DFT results

Within r2SCAN, a Si dangling bond backed by two C and one N near the nitrided SiO$_2$/4H-SiC(11-20) interface (0.6 Å into the 4H-SiC from interface 2, total charge -1, reaction: Si-H → bare Si + H in a nearby bond) (remark: one path at one site in one model; the bonds that change differ from those named; the same calculation in HSE06 missed its lab check) is found to have an energy of the transition state relative to the neutral passivated site alone and an electron at the conduction edge of 4H-SiC of 3.09 eV and an energy of the final state relative to the neutral passivated site alone and an electron at the conduction edge of 4H-SiC of 2.87 eV.